1. Ba3 Co10 O17 [No. 166]: r2SCAN density 6.35 g/cm³, energy above competing phases 14 meV/atom, cohesive energy 5.06 eV/atom, states at Fermi level 0.25 per eV per atom